Calculated properties

[Ru(C₂F₃O₂)(H₂O)₅]²⁺ dissolved in water (octahedral, doublet, ligand bound by 1 carboxyl O; ligand, in any protonation state: trifluoroacetate) was studied in B3LYP-D4/C-PCM with no outer waters, where its bond length from Ru to the ligand's carboxyl O equals 2.007 Å, its shortest bond length from Ru to water equals 2.028 Å and its longest bond length from Ru to water equals 2.096 Å.
the [Ru(C₂O₄)(H₂O)₄] species in an aqueous medium (octahedral, singlet, ligand bound by 2 carboxyl O; ligand, in any protonation state: oxalate) was studied in B3LYP-D4/C-PCM with no outer waters, where its bond length from Ru to the ligand's carboxyl O equals 2.079 Å, its shortest bond length from Ru to water equals 2.140 Å and its longest bond length from Ru to water equals 2.171 Å.
Within B3LYP-D4/C-PCM with no outer waters, aqueous [Ru(C2H3O2)(H2O)5]⁺ (octahedral, singlet, ligand bound by 1 carboxyl O; ligand, in any protonation state: acetate) is found to have a bond length from Ru to the ligand's carboxyl O of 2.086 Å, a shortest bond length from Ru to water of 2.143 Å and a longest bond length from Ru to water of 2.167 Å.
Within B3LYP-D4/C-PCM with no outer waters, [Ru(C₆H₈N₃O₂)(H₂O)₃]²⁺ dissolved in water (octahedral, doublet, ligand bound by 1 amine N, 1 carboxyl O and 1 ring N, protonated at ring N; ligand, in any protonation state: L-histidinate) is found to have a bond length from Ru to the ligand's carboxyl O of 1.986 Å, a bond length from Ru to the ligand's ring N of 2.012 Å, a bond length from Ru to the ligand's amine N of 2.065 Å, a shortest bond length from Ru to water of 2.087 Å and a longest bond length from Ru to water of 2.151 Å.
Within B3LYP-D4/C-PCM with no outer waters, [Ru(C₅H₈NO₂)(H₂O)₄]²⁺ dissolved in water (octahedral, doublet, ligand bound by 1 amine N and 1 carboxyl O; ligand, in any protonation state: L-prolinate) is found to have a bond length from Ru to the ligand's carboxyl O of 1.957 Å, a bond length from Ru to the ligand's amine N of 2.078 Å, a shortest bond length from Ru to water of 2.050 Å and a longest bond length from Ru to water of 2.150 Å.
Within B3LYP-D4/C-PCM with no outer waters, [Ru(C₃H₆NO₃)(H₂O)₄]²⁺ dissolved in water (octahedral, doublet, ligand bound by 1 amine N and 1 carboxyl O, protonated at alcohol O; ligand, in any protonation state: L-serinate) is found to have a bond length from Ru to the ligand's carboxyl O of 1.969 Å, a bond length from Ru to the ligand's amine N of 2.071 Å, a shortest bond length from Ru to water of 2.028 Å and a longest bond length from Ru to water of 2.144 Å.